We ran optB88-vdW on Pt2SnNbS8 (space group C2/m) (remark: doubtful: the average over energy may be far from the value at the Fermi level itself, and can even change the other way) and found that its electronic density of states near the Fermi level (within about 0.4 eV) is 0.216 states/eV per atom. We ran WC on Pt4Zr3 (space group R-3) and found that its electronic density of states near the Fermi level (within about 0.4 eV) is 0.667 states/eV per atom. When an O-for-C substitution (next to 6 Zr) in TiZr5C6 (space group P-1) (site fraction 1/18) is calculated with r2SCAN, the electronic density of states near the Fermi level (within about 0.4 eV) is 0.155 states/eV per atom. When AuPt2Mg3 (space group P4/mmm) is calculated with r²SCAN+SOC, the electronic density of states near the Fermi level (within about 0.4 eV) is 0.249 states/eV per atom. When Ti2Ba2O5 (space group P4/mmm) is calculated with r²SCAN+SOC, the electronic density of states near the Fermi level (within about 0.4 eV) is 0.370 states/eV per atom. When a neutral Pd vacancy in YPtPdIn (space group P63mc) (32-atom cell) is calculated with optB88-vdW, the electronic density of states near the Fermi level (within about 0.4 eV) is 0.549 states/eV per atom. We ran HSE06 on Ni2Cu2In3 (space group Fmm2) and found that its electronic density of states near the Fermi level (within about 0.4 eV) is 0.269 states/eV per atom. When Bi2Te3-type In2Te3 (space group R-3m) is calculated with SCAN, the electronic density of states near the Fermi level (within about 0.4 eV) is 0.319 states/eV per atom. When ZnCu4Ca2Ge3 (space group P-4m2) is calculated with HSE06, the electronic density of states near the Fermi level (within about 0.4 eV) is 0.324 states/eV per atom. We ran LDA on a neutral Co vacancy in a sheet of PtCoSe4 (supercell of 36 atoms) and found that its electronic density of states near the Fermi level (within about 0.4 eV) is 0.615 states/eV per atom. We ran HSE12s on ZrNbAlC (space group P63mc) and found that its electronic density of states near the Fermi level (within about 0.4 eV) is 0.276 states/eV per atom. When a neutral Rh vacancy (11-fold site) in Rh6HfSiP3 (space group P-6) (supercell of 33 atoms) is calculated with r²SCAN+SOC, the electronic density of states near the Fermi level (within about 0.4 eV) is 0.438 states/eV per atom. We ran r²SCAN+SOC on AlY3N (space group Pm-3m) and found that its electronic density of states near the Fermi level (within about 0.4 eV) is 0.381 states/eV per atom. When a Zr-for-Ir substitution in A15 IrTi3 (site fraction 1/8) is calculated with r2SCAN, the electronic density of states near the Fermi level (within about 0.4 eV) is 1.265 states/eV per atom. We ran r²SCAN+rVV10 on GaCoFe4 (space group P4/mmm) and found that its electronic density of states near the Fermi level (within about 0.4 eV) is 0.563 states/eV per atom, its spin polarisation near the Fermi level is -45.79 % and its highest spin magnetic moment among all atomic sites is 2.904 Bohr magnetons. We ran OFR2 on an Au-for-Ru substitution (site 4 of 6) in Co3Ru6Mo (space group P3m1) (16.7% Au substitution) and found that its electronic density of states near the Fermi level (within about 0.4 eV) is 1.038 states/eV per atom, its spin polarisation near the Fermi level is -10.01 %, its total spin moment m_s of the cell is 4.097 Bohr magnetons and its highest spin magnetic moment among all atomic sites is 1.501 Bohr magnetons.